DFT results

compound; space group; system; functional; remark; result
trigonal Pt2Al3; P-3m1, #164; -; r2SCAN+SOC + Boltzmann transport; the same calculation in r2SCAN missed its lab check; "electron-phonon resistivity at 295 K along [100] 5.53 μΩ cm; electron-phonon resistivity at 295 K along [001] 11.3 μΩ cm; phonon-limited electrical resistivity at 295 K, averaged over directions 6.67 μΩ cm"
Ca2SnGe2; P4/mbm; r2SCAN structure; r2SCAN+SOC; -; "(ρ₀λ)_a, constant mean free path 17.9 ×10⁻¹⁶ Ω m²; ρλ along the c axis at constant λ 26.2 ×10⁻¹⁶ Ω m²; ρ0λ from the directionally averaged conductivity in the constant-mean-free-path approximation 20.0 ×10⁻¹⁶ Ω m²"